Formula  System  Theory  Remark  Standard deviation over sites of the formation energy (charge +1) [eV]  Standard deviation over sites of the formation energy (charge -1, counting only the hydride at -1) [eV]
H at an interstitial site in amorphous In-Ga-Zn oxide (In:Ga:Zn = 1:1:4 at. ratio)  Fermi level at the conduction band minimum, against ½H2  DD-PBE0  a learned potential made the glass; not checked against measurements  0.23  0.32